DFT results

orthorhombic Ba<sub>3</sub>SrSn<sub>4</sub>O<sub>12</sub> [#25] was studied in DFT-PBEsol, where its energy of mixing ΔE<sub>mix</sub> (reference states: SrSnO<sub>3</sub> and BaSnO<sub>3</sub>, both in space group Imma) equals 8.409 meV/atom.